| Compound | Space group | Case | Functional | Remark | Result |
|---|---|---|---|---|---|
| gas-phase dissociative ionization e⁻ + GaMe(OEt) → GaMe + OEt⁺ (rearranged) + 2 e⁻ | - | - | PBE0-D3(BJ)//ωB97X-D3(BJ) | not checked against measurements | thermochemical onset at 0 K 8.61 eV |
| (112)[1-10] STGB in C11b MoSi2 | - | - | DFT-PBEsol | not checked against measurements | W_sep (work of separation) 3.83 J m-2 |
| amorphous HfO2 with 6.7 OH per nm² | - | reaction O-H* + HfCp(NMe2)3 → O-Hf(C5H5)(NMe2)2* + HNMe2 (HfCp(NMe2)3 = (cyclopentadienyl)tris(dimethylamido)hafnium) at a full inhibitor layer of butylamine (bound by BuNH2 + OH* → C4H10N* + H2O; 4.2 per nm²), 1.19 nm² cell | HSE06-D3(BJ)//r2SCAN+rVV10 | not checked against measurements; a spectator ligand has slipped on or left its metal; a surface atom is drawn up, over an unknown barrier; one patch of a glass that a learned potential made | final-state energy with products adsorbed, relative to reactants at infinite separation 2.21 eV |
| AlCl(AsH3)⁺ formation from gaseous AlCl2(AsH3)⁺ by neutral loss of Cl | - | - | ωB97M-V//ωB97X-D3(BJ) | not checked against measurements | dissociation energy at 0 K 4.74 eV |
| anatase TiO2 supercell of 8 formula units with 1 Al substituting for Ti and 1 F for O | - | clamped single-domain crystal at 0 K, lowest-energy atomic arrangement found, optimized at zero stress, space group Cm, referred to ideal anatase axes a ≤ b | DFT (LDA) | the same calculation in r2SCAN+rVV10 missed its lab check | large-signal permittivity along a over ±1 MV/cm 42.9; ΔP_a at E = 1 MV/cm (stiffer polarity) 3.71 μC cm⁻²; ESD at 1 MV/cm along a (stiffer bias polarity) 1.83 J/cm³; induced polarization P_ind (1 MV/cm, E ∥ a, softer sense) 3.71 μC cm⁻²; energy-storage density W at E = 1 MV/cm (E ∥ a, softer sense) 1.84 J/cm³ |
| high-Σ asymmetric grain boundary in fcc Ir (Σ75, 52.2°, planes (3 -4 0)/(2 -11 10)) with interstitial O | - | ML-potential energy ranking 1 of 132 (1 = lowest energy), solute loading 0.9 atoms per nm² | RPBE | not checked against measurements | ΔE_seg (reference: solute at its most stable site in bulk Ir, negative = favourable) -1.92 eV |
| O_i defect in amorphous In-Ga-Zn oxide, cation ratio In:Ga:Zn = 2:1:3 | - | at a site where it rests at charge 0 as a peroxide ion, with O bonded to Zn at 2.14 Å, In at 2.27 Å, In at 2.34 Å, and O bonded to Zn at 2.06 Å, Zn at 2.07 Å, Ga at 2.23 Å | HSE06 (relaxed in HSE06) | a learned potential made the glass; not checked against measurements, and a related check on crystals missed; one site in one model | trap depth E_c − E_t (0/1-) -0.33 eV; acceptor ionization energy (0/1-) 2.57 eV |
| fcc iridium(111) electrodes sandwiching roughly 15 Å of melt-quenched TaN | - | the lowest in energy of 3 small samples, listed from the bottom up, close-packed rows parallel, the two leads twinned | PBEsol + Landauer transport | the same calculation in r2SCAN missed its lab check on sharp joins of pure metals; a learned potential made the glass | resistance-area product 5.55 fΩ m²; average electron reflection coefficient 91.5 %; Landauer conductance per unit area 0.1647 ×10¹⁵ S/m² |
| HfCp2Me2 adsorbed on Si0.5Ge0.5(100)-(2×1), with one H on each dimer atom | - | 0.82 intact molecules per nm² | HSE06-D3//r2SCAN+rVV10 | not checked against measurements; one random arrangement of the alloy | ΔE_ads (negative means binding) -0.73 eV |
| bare ruthenium(0001) | - | reaction Ru(tmm)(CO)3 → C7H5O3Ru* + H* (by C-H scission; Ru(tmm)(CO)3 = tricarbonyl(trimethylenemethane)ruthenium) at a full inhibitor layer of CF3COOH (bound by CF3COOH → C2O2F3* + ½ H2; 6.3 per nm²), less one molecule per cell,, surface cell area 1.57 nm² | optB88-vdW//r2SCAN+rVV10 | not checked against measurements; the inhibitors move aside, over an unknown barrier; the top may be a constrained point on the way into the layer | transition-state energy referenced to the reactants at infinite separation 1.83 eV; ΔE_TS = E_TS(with inhibitor) − E_TS(without inhibitor), best site on each surface 4.56 eV |
| Co(CH3CH(CH2)NC(CH3)NCH(CH3)CH3)(iPr-amd) adsorbed on Co(0001) | - | iPr-amd: N,N'-diisopropylacetamidinate | rev-vdW-DF2 | - | nearest-neighbour distance from adsorbate Co to surface Co 2.23 Å; minimum bond length from adsorbed-species carbon to surface cobalt 2.10 Å; minimum bond length from adsorbed-species hydrogen to surface cobalt 1.76 Å; minimum bond length from adsorbed-species nitrogen to surface cobalt 1.98 Å; length of the C–H bond in the adsorbed state 1.16 Å; length of the longest C-C bond within the adsorbed species 1.54 Å |
| RuSi | Pm-3m | free-standing 1.24 nm thick (110) film, 6 atomic layers, 300 K, current along [001] | RPBE on rescaled r2SCAN geometries | not checked against measurements | ballistic conductance per unit width 11.7 G₀/nm; ballistic conductance per unit area 0.725 ×10¹⁵ S/m²; ratio of ballistic conductance per cross-sectional area to that of the bulk 1.63; (σ/τ)/(σ/τ)_bulk at equal constant τ 1.17 |
| amorphous multicomponent oxide with In, Ga and Zn cations in a mole ratio of 4:1:1 | - | In atom (neighbours O at 2.06, 2.08, 2.09, 2.23 and 2.24 Å; nearest metal Zn at 3.21 Å; 2.33 Å from the defect) at an O vacancy (charge +2; the missing O was bonded to 2 In, 1 Ga and 1 Zn; nearest metals Ga at 2.3 Å, In at 2.3 Å, In at 2.5 Å, Zn at 2.7 Å and In at 3.6 Å) | HSE06 on r2SCAN geometries | such values missed their lab check, which had only other elements; a learned potential made the glass; includes a lasting rearrangement of the glass | C_Q (e²qQ/h) of ¹¹⁵In 305 MHz; quadrupolar asymmetry 0.45 |
| Si(100)-(2×1), with one H on each dimer atom, then modified (added HCl: 0.8 per nm²) | - | recoil ejection of Cl from the surface, kick along the outward normal to the Cl atom, which has 1 Cl-Si bond to the surface and is outermost, 1.18 nm² cell at 0 K, one trajectory after a recoil of 5.014 eV | r2SCAN molecular dynamics | - | Cl restoring force (t = 10.17 fs) 2.49 eV/Å; Cl restoring force (t = 22.44 fs) 2.25 eV/Å; Cl restoring force (t = 35.64 fs) 1.82 eV/Å; Cl restoring force (t = 53.24 fs) 1.13 eV/Å; Cl restoring force (t = 77.44 fs) 0.46 eV/Å |
| (0001) surface of β-Si3N4 bearing 6.0 OH and 6.0 NH per nm², after 6.0 OH per nm² were replaced by F | - | 1.50 nm² supercell | r2SCAN+rVV10 | the starting surface has a lower form | mean net atomic charge (Bader) of added F with 1 Si neighbours -0.88 e; mean F-Si bond length for added F bonded to 1 Si 1.594 Å |
| protonolysis reaction HfCl4(g) + CH3OH(g) → Hf(CH3O)Cl3(g) + HCl(g) | - | - | CCSD(T)//ωB97X-D3(BJ) | the same calculation in ωB97M-V missed its lab check on transition metals' reaction enthalpies | heat of reaction ΔH at 298 K -9.2 kJ/mol |